DFT results

Within r2SCAN, a Zn atom (bonded to 4 O; 3.99 Å from the defect) at an O vacancy (charge +2; the missing O was bonded to 1 In, 1 Ga and 2 Zn; nearest metals Zn at 1.8 Å, In at 2.3 Å, Zn at 2.5 Å, Zn at 3.0 Å and Ga at 3.1 Å) in non-crystalline In–Ga–Zn oxide with [In]:[Ga]:[Zn] = 1:1:2 (remark: such values missed their lab check; a learned potential made the glass; includes a lasting rearrangement of the glass) is found to have a ⁶⁷Zn quadrupolar coupling constant C_Q of 19.1 MHz and a ηQ of 0.87.

Within r2SCAN with semicore states, a Zn atom (bonded to 4 O at 1.89 to 2.15 Å) in reduced-density amorphous InGaZnO4 (ρ = 4.75 g cm⁻³) (undefected host, quenched structure no. 1) (remark: such values missed their lab check; a learned potential made the glass) is found to have a ⁶⁷Zn quadrupolar coupling constant C_Q of 29.3 MHz.